{"compound": "[Ce(O2)(H2O)6]²⁺(aq)", "system": "distorted dodecahedral, singlet, ligand bound by 2 O; ligand, in any protonation state: peroxide", "method": "B3LYP-D4/C-PCM with no outer waters", "remark": "a structure keeps a stray imaginary mode", "Ce–O bond distance to the ligand [Å]": 2.133, "shortest bond distance between cerium and an aqua ligand [Å]": 2.489, "Ce–H2O bond length (max) [Å]": 2.546}
{"compound": "aqueous [Ce(HO2)3(H2O)4]⁺ ion", "system": "roughly bicapped square antiprismatic, singlet, ligand bound by 3 O and 3 OH, protonated at coordinated O ×3; ligand, in any protonation state: peroxide", "method": "B3LYP-D4/C-PCM with no outer waters", "Ce–O bond distance to the ligand [Å]": 2.224, "shortest bond length from Ce to the ligand's OH [Å]": 2.542, "longest bond length from Ce to the ligand's OH [Å]": 2.558, "shortest bond distance between cerium and an aqua ligand [Å]": 2.566, "Ce–H2O bond length (max) [Å]": 2.594}
{"compound": "[Ce(HO2)(H2O)7]3+ in water", "system": "distorted capped square antiprismatic, singlet, ligand bound by 1 O and 1 OH, protonated at coordinated O; ligand, in any protonation state: peroxide", "method": "B3LYP-D4/C-PCM with no outer waters", "Ce–O bond distance to the ligand [Å]": 2.157, "bond length from Ce to the ligand's OH [Å]": 2.484, "shortest bond distance between cerium and an aqua ligand [Å]": 2.459, "Ce–H2O bond length (max) [Å]": 2.529}